First-principles data

[r2SCAN+rVV10] RbReN3Cl5 (Immm): average volume per atom = 26 A^3/atom
[r2SCAN+rVV10] LaPdSi3 (I4mm): heat of formation = -0.7 eV per atom